DFT results

[BEEF-vdW on rev-vdW-DF2 geometries] bare tetragonal SrTiO3(001), SrO-ended, ordered monolayer of the sulfonic acid C18H38O3S (R-SO3H → RSO3* + H*, R = octadecyl, H* on a surface anion), 2.2 molecules/nm², 2 per cell (remark: not checked against measurements): reaction energy per molecule relative to the uncoated surface and gas-phase molecules (negative = favorable) = -4.11 eV
[r2SCAN+rVV10] hydroxylated m-HfO₂(001) slab carrying 7.6 bridging OH groups per square nanometre, reaction O-H* + O-SiH2(NEt2)* → (O)2SiH2* + HNEt2 (later ligand exchange; following O-H* + SiH2(NEt2)2 → O-SiH2(NEt2)* + HNEt2; the grafted Si is bonded to one O of the surface), slab area 1.06 nm² per cell: ZPVE correction to the barrier = 0.04 eV, zero-point energy correction to ΔE, products separated = 0.00 eV
[rev-vdW-DF2 + harmonic transition-state theory] O out-diffusion at the Al/Ru-terminated RuAl(110) surface, surface coverage of 5.3 O atoms per nm², 4 per supercell, most weakly adsorbed atom going from its most favorable site no deeper than 2.15 Å to its most favorable surface site, the rest left on the surface (remark: not checked against measurements): log10 k (k in s⁻¹) at 200 °C = 12.3, log10 k (k in s⁻¹) at 300 °C = 12.4, log10 k (k in s⁻¹) at 400 °C = 12.5
[HSE06] disilicon dinitride oxide (Si₂N₂O) (space group Cmc2₁, orthorhombic), Sc-for-Si substitution (Sc_Si), charge +1, spin 1, about C1 symmetry, nucleus: Sc with 1 O at 1.85 Å and 4 N at 1.97 to 2.87 Å, part of the defect, 2.17 Å from the atom with the most spin: N↑ − N↓ in the atom's Voronoi cell = -0.009 electrons, PAW-sphere s spin population of the atom = -0.003 electrons, l = 1 component of the spin population in the atom's PAW sphere = -0.003 electrons, integrated d spin density inside the atomic PAW sphere = -0.014 electrons
[DD-PBE0 on HSE06 geometries] zinc-blende gallium monoarsenide (space group F4̄3m, cubic), Si-for-Ga substitution neighboring an As-site vacancy (Si_Ga–V_As), charge +1, spin 1/2, about Cs symmetry, nucleus: Si with 3 As at 2.39 Å, part of the defect and with the most spin (remark: this charge is never the stable one; the isotropic part lacks core polarization): isotropic hyperfine constant a(²⁹Si) = -494 MHz, anisotropic part b of the silicon-29 hyperfine interaction (where A∥ = a + 2b) = -38.8 MHz
[r2SCAN+rVV10] Si(100)-2×1 with the dangling bond of every dimer atom saturated by one H, etch step (*Si)2(*SiH)Si• + Br2(g) → (*Si)2(*SiH)SiBr + Br(g) (the dangling bond taking Br from Br2), supercell cross-section 1.18 nm² (remark: this method missed its lab check on barriers; no saddle was found; semilocal DFT tends to lower or remove radicals' barriers): ΔE‡ relative to the initial state of the path = 0.00 eV, overall Ea (max. rise from any state to a later one, incl. desorption) = 0.57 eV
[rev-vdW-DF2] Rh in place of one Al atom 4.3 Å below the Al/Rh-terminated RhAl(110) surface: height of Rh relative to the top atomic plane of the clean surface = -4.29 Å, displacement Δr of Rh from its nominal lattice site = 0.02 Å, interatomic distance between Rh and the closest other Rh = 2.61 Å, nearest-neighbor Rh–Al distance = 2.94 Å, net Bader charge of Rh = -0.32 e, maximal displacement magnitude among host atoms = 0.09 Å
[r2SCAN] glassy Ga₂O₃, O atom (bonded to 3 Ga; 2.88 Å from the defect) at an O vacancy (charge +2; the missing O was bonded to 3 Ga; nearest metals Ga at 1.9 Å, Ga at 1.9 Å, Ga at 2.0 Å, Ga at 3.1 Å and Ga at 3.2 Å) (remark: not checked against measurements; a learned potential made the glass; without the cell's charged background, about 0.2 eV higher per unit of positive charge; with the core hole its sign may differ): initial-state O 1s binding energy relative to the average for oxygen in the defect-free film = -0.18 eV, initial-state O 1s core-level binding energy shift relative to the same atom in the defect-free structure = 0.23 eV
[r2SCAN+rVV10] OH-terminated α-cristobalite SiO₂(101) with 4.9 single Si-OH groups per nm², gain peak (mostly the C-H stretch of CH2 bonded to two C) in the infrared difference spectrum (after less before, reacting groups only, field normal to the surface, 20 cm-1 line width) of the step O-H* + Ir(MeCp)(chd) → O-Ir(chd)* + MeCpH (chd = 1,3-cyclohexadiene), supercell cross-section 1.6 nm² (remark: not checked against measurements; the product may have lower forms): gain in integrated IR intensity per cell, taken as that of one line of matching height = 4.5 km/mol
[ωB97X-D3(BJ)] proton-transfer transition state of the gas-phase ligand exchange Ta(CH₃)₃Cl₂ + CH₃C(O)OH → Ta(CH₃C(O)O)(CH₃)₃Cl + HCl, S = 0 pathway: d(Ta–Cl) of the breaking bond = 2.93 Å, Mayer bond order of the breaking Ta–Cl bond = 0.34, d(H–O) of the breaking bond = 1.41 Å, Mayer bond order of the breaking H–O bond = 0.24, d(Ta–O) of the forming bond = 2.02 Å, Mayer bond order of the forming Ta-O bond = 0.76
[HSE06] wurtzite aluminium nitride, Ge-for-Al substitution neighboring a Li-for-Al substitution (Ge_Al–Li_Al), charge 0, spin 1/2, about Cs symmetry, nucleus: Al with 4 N at 1.87 to 1.90 Å, 1.89 Å from the atom with the most spin (remark: the isotropic part lacks core polarization): aluminum-27 A-tensor principal value closest to zero = -25.2 MHz, intermediate-magnitude principal value of the ²⁷Al hyperfine tensor = -28.0 MHz, ²⁷Al principal hyperfine constant Aii (largest in magnitude) = -28.9 MHz
[ωB97M-V//ωB97X-D3(BJ)] gaseous CoCp(py), name: (cyclopentadienyl)(pyridine)cobalt (remark: not checked against measurements): vertical ionization potential = 5.43 eV, IP_ad = 5.44 eV